Calculated properties

Crystal; System; Method; Remark; Result
α-cristobalite SiO2(101) surface with 4.9 single silanol groups per nm²; "C atom (in C12H21O5Ti; bonded to 3 H and O; one of 2 alike) of the adsorbed product of the step O-Ti(C5Me5)(OMe)2* + O3 → O-Ti(OMe)2(C5Me5O3)* (earlier: Ti(C5Me5)(OMe)3 binds at O-H and loses OMe as MeOH), at a coverage of 0.61/nm²"; HSE06 ΔSCF on r²SCAN+rVV10 geometries; "its lab check passed, but had no case like this; the product may have lower forms"; core-level C 1s binding energy (from the vacuum level of the adsorbate-free surface, calibrated to one measured line) 291.88 eV
fluorinated monoclinic HfO2(001), with 7.6 bridging F per nm²; C atom (bonded to H, 2 C and Ru, and to Hf of the surface) of intact adsorbed Ru(EtCp)2, coverage 0.95 per nm²; r²SCAN ΔSCF on r²SCAN+rVV10 geometries; "its lab check passed, but had no case like this; one of several forms of this termination; the surface is metastable, as it has a lower form"; core-level C 1s binding energy (from the vacuum level of the adsorbate-free surface, calibrated to one measured line) 289.76 eV
Cl-terminated Si(100)-(2×1) (one Cl per dimer atom); C atom (bonded to 2 H, and to Cl and Si of the surface) of intact adsorbed CH2, at a coverage of 0.85/nm²; r²SCAN ΔSCF on r²SCAN+rVV10 geometries; "at best metastable, as a reacted form is lower; less sure, as electrons probably drifted into a level that the hole pulls down"; core-level C 1s binding energy (from the vacuum level of the adsorbate-free surface, calibrated to one measured line) 291.00 eV
Si0.5Ge0.5(100)(2×1) surface with one chlorine atom bonded to each end of every dimer; "C atom (in C4H10AlO; bonded to 3 H and C; one of 2 alike) of reacted AlMe2(OiPr) (split into C4H10AlClO (with Cl from the slab, with no bond to the surface) and CH3 (on Ge)), at a coverage of 0.82/nm²"; HSE06 ΔSCF on r²SCAN+rVV10 geometries; "its lab check passed, but had no case like this; one random arrangement of the alloy; other products may be lower"; core-level C 1s binding energy (from the vacuum level of the adsorbate-free surface, calibrated to one measured line) 289.52 eV
bare Ta(110) slab; "C atom (bonded to O and Mo, and to 3 Ta of the surface; one of 4 alike) of intact adsorbed Mo(CO)6, at a coverage of 0.81/nm²"; r²SCAN ΔSCF on r²SCAN+rVV10 geometries; its lab check passed, but had no case like this; core-level C 1s binding energy (from the Fermi level, calibrated to one measured line) 284.17 eV
a-Al2O3 (7.2 OH/nm²); "C atom (bonded to N and 3 C; one of 2 alike) of intact adsorbed W(NtBu)2(NMe2)2, at a coverage of 0.45/nm²"; r²SCAN ΔSCF on r²SCAN+rVV10 geometries; "its lab check passed, but had no case like this; one small patch, and a learned potential made the glass; the surface is metastable, as it has a lower form; at best metastable, as a reacted form is lower"; core-level C 1s binding energy (from the vacuum level of the adsorbate-free surface, calibrated to one measured line) 291.08 eV
hydroxylated monoclinic ZrO2(-111), with 4.5 bridging OH per nm²; "C atom (bonded to 3 H and C; one of 4 alike) of intact adsorbed SiH2(NEt2)2, coverage 0.75 per nm²"; r²SCAN ΔSCF on r²SCAN+rVV10 geometries; "its lab check passed, but had no case like this; a bond of the surface opens"; core-level C 1s binding energy (from the vacuum level of the adsorbate-free surface, calibrated to one measured line) 289.57 eV
H-terminated Ge(100)-(2×1) (one H per dimer atom); "C atom (in C2H6Ga; bonded to 3 H and Ga; one of 2 alike) of the adsorbed product of the step Ge-H* + GaMe3 → Ge-GaMe2* + CH4, at a coverage of 0.78/nm²"; HSE06 ΔSCF on r²SCAN+rVV10 geometries; "its lab check passed, but had no case like this; the product may have lower forms"; core-level C 1s binding energy (from the vacuum level of the adsorbate-free surface, calibrated to one measured line) 288.42 eV
β-Si3N4(0001) with 6.0 NH2 and 6.0 NH per nm²; "C atom (in C4FeO4; bonded to O and Fe; one of 4 alike) of the adsorbed product of the step Fe(CO)5 → Fe(CO)4* + CO, coverage 0.67 per nm²"; r²SCAN ΔSCF on r²SCAN+rVV10 geometries; "its lab check passed, but had no case like this; the product may have lower forms; less sure, as electrons probably drifted into a level that the hole pulls down"; core-level C 1s binding energy (from the vacuum level of the adsorbate-free surface, calibrated to one measured line) 290.78 eV
clean cubic TaN(100) in a distorted geometry; "C atom (bonded to O and Co; one of 2 alike) of intact adsorbed dicobalt hexacarbonyl tert-butylacetylene, at a coverage of 0.65/nm²"; PBEsol ΔSCF on r²SCAN+rVV10 geometries; "its lab check passed, but had no case like this; the thin slab distorts; the surface is metastable, as it has a lower form; a lower magnetic state wasn't used; partly dissociated, with a bond stretched by over 18%; the slab is probably too thin, so it may be 0.4 eV off"; core-level C 1s binding energy (from the Fermi level, calibrated to one measured line) 286.13 eV
bare GaAs(110); "C atom (in CH3; bonded to 3 H, and to Ga of the surface) of the adsorbed product of the step AlMe3 → AlMe2* + Me*, coverage 0.74 per nm²"; PBEsol ΔSCF on r²SCAN+rVV10 geometries; "its lab check passed, but had no case like this; the product may have lower forms"; core-level C 1s binding energy (from the vacuum level of the adsorbate-free surface, calibrated to one measured line) 288.04 eV
bare Mo(110) slab; "C atom (in C10H9Ni; bonded to 2 C, and to 3 Mo of the surface) of reacted NiCp2 (split into C10H9Ni (on Mo) and H (on Mo)), at a coverage of 0.89/nm²"; RPBE ΔSCF on r²SCAN+rVV10 geometries; "its lab check passed, but had no case like this; other products may be lower"; core-level C 1s binding energy (from the Fermi level, calibrated to one measured line) 283.68 eV
bare Ru(0001); "C atom (bonded to H, 2 C and Ru; one of 5 alike) of intact adsorbed RuCp2, coverage 0.99 per nm²"; PBEsol ΔSCF on r²SCAN+rVV10 geometries; "its lab check passed, but had no case like this; partly dissociated, with a bond stretched by over 18%; a charge-transfer final state, so the main line may lie higher"; core-level C 1s binding energy (from the Fermi level, calibrated to one measured line) 284.87 eV
clean C54-TiSi2(001) slab; "C atom (bonded to 2 H, O and C; one of 4 alike) of intact adsorbed Si(OEt)4, at a coverage of 0.64/nm²"; r²SCAN ΔSCF on r²SCAN+rVV10 geometries; "its lab check passed, but had no case like this; the thin slab distorts; the surface is metastable, as it has a lower form"; core-level C 1s binding energy (from the Fermi level, calibrated to one measured line) 286.64 eV
clean (101) face of TiO2 in the anatase structure; "C atom (bonded to O and Mo; one of 6 alike) of intact adsorbed Mo(CO)6, at a coverage of 0.86/nm²"; r²SCAN ΔSCF on r²SCAN+rVV10 geometries; its lab check passed, but had no case like this; core-level C 1s binding energy (from the vacuum level of the adsorbate-free surface, calibrated to one measured line) 293.22 eV
bare Pt(111) slab; "C atom (in C9H15Pt; bonded to 3 C and Pt) of the adsorbed product of the step Pt(MeCp)Me3 → C9H15Pt* + H* (Pt(MeCp)Me3 dissociates at a C-H bond of the ring's methyl), at a coverage of 0.94/nm²"; PBEsol ΔSCF on r²SCAN+rVV10 geometries; "its lab check passed, but had no case like this; the program warned about the relaxation's electronic state; the product may have lower forms"; core-level C 1s binding energy (from the Fermi level, calibrated to one measured line) 284.72 eV
clean (10-10)-oriented GaN surface; "C atom (in C5HF6O2; bonded to O and 2 C) of reacted hexafluoroacetylacetone (enol) (split into C5HF6O2 (on Ga and N) and H (on N)), at a coverage of 1.01/nm²"; r²SCAN ΔSCF on r²SCAN+rVV10 geometries; "its lab check passed, but had no case like this; other products may be lower"; core-level C 1s binding energy (from the vacuum level of the adsorbate-free surface, calibrated to one measured line) 291.77 eV
bare Ir(111); "C atom (bonded to H and 2 C, and to Ir of the surface; C-C 1.44 to 1.48 Å, C-surface Ir 2.16 Å) of intact adsorbed Ir(acac)3, coverage 0.63 per nm²"; r²SCAN ΔSCF on r²SCAN+rVV10 geometries; its lab check passed, but had no case like this; core-level C 1s binding energy (from the Fermi level, calibrated to one measured line) 284.17 eV
bare Al(111) slab; "C atom (in C11H10Co2O5; bonded to O and Co; one of 5 alike) of the adsorbed product of the step CCTBA → CO* + C11H10Co2O5* (CCTBA dissociates at its Co-C bond), at a coverage of 0.91/nm²"; PBEsol ΔSCF on r²SCAN+rVV10 geometries; "its lab check passed, but had no case like this; the product may have lower forms"; core-level C 1s binding energy (from the Fermi level, calibrated to one measured line) 286.60 eV
bare W(110); "C atom (bonded to 3 H and N; one of 6 alike) of intact adsorbed SiH(NMe2)3, coverage 0.88 per nm²"; r²SCAN ΔSCF on r²SCAN+rVV10 geometries; "its lab check passed, but had no case like this; at best metastable, as a reacted form is lower"; core-level C 1s binding energy (from the Fermi level, calibrated to one measured line) 285.65 eV
bare Co(0001) slab; "C atom (bonded to H and 2 C; one of 5 alike) of intact adsorbed MgCp2, at a coverage of 1.19/nm²"; PBEsol ΔSCF on r²SCAN+rVV10 geometries; "its lab check passed, but had no case like this; partly dissociated, with a bond stretched by over 18%; at best metastable, as a reacted form is lower"; core-level C 1s binding energy (from the Fermi level, calibrated to one measured line) 284.21 eV
bare (11-20) face of 4H-SiC; "C atom (in C5H7O2; bonded to O and 3 C; one of 2 alike) of reacted acetylacetone (enol) (split into C5H7O2 (on C and Si) and H (on C)), at a coverage of 0.93/nm²"; r²SCAN ΔSCF on r²SCAN+rVV10 geometries; other products may be lower; "core-level C 1s binding energy (from the vacuum level of the adsorbate-free surface, calibrated to one measured line) 291.12 eV; core-level C 1s binding-energy shift (relative to the substrate's own line) 3.31 eV; initial-state part of the C 1s shift (relative to the substrate's own line) 2.29 eV; final-state (screening) part of the C 1s shift (relative to the substrate's own line) 1.02 eV"